Computed values

With r²SCAN, we obtain for a freestanding 2.22-nm-thick (111)-oriented thin film of cubic Ir (iridium) (Fm-3m, cubic) (10-atomic-layer film with current flowing along [1-21] at 300 K) (remark: not checked against measurements) a G_ball/W (ΔEF = -0.2 eV) of 48.4 G₀/nm, a G_ball/W (ΔEF = -0.1 eV) of 48.2 G₀/nm, a G_ball/W (ΔEF = +0.1 eV) of 49.1 G₀/nm and a G_ball/W (ΔEF = +0.2 eV) of 46.7 G₀/nm.

Calculations on a freestanding 1.1-nm-thick (100)-oriented thin film of cubic Mo (molybdenum) (Im-3m, cubic) (slab of 7 atomic layers, ordered F adlayer (10.1 atoms/nm²) on the top surface, 300 K, transport along [011]) with r²SCAN (remark: not checked against measurements; its moments are unsure; a lower magnetic state may have been missed) yield a G_ball/W (ΔEF = -0.2 eV) of 11.7 G₀/nm, a G_ball/W (ΔEF = -0.1 eV) of 11.3 G₀/nm, a G_ball/W (ΔEF = +0.1 eV) of 12.1 G₀/nm and a G_ball/W (ΔEF = +0.2 eV) of 12.4 G₀/nm.